{"compound": "Sc2S3", "space_group": "Fddd", "method": "self-consistent phonons (a learned potential corrected by r2SCAN, on DFT's structure as the potential relaxed it when warm)", "volume at 300 K by SCPH in a potential corrected to r2SCAN [Å³ per atom]": 21.59, "anharmonicity σ at 300 K by SCPH in a potential corrected to r2SCAN": 0.21}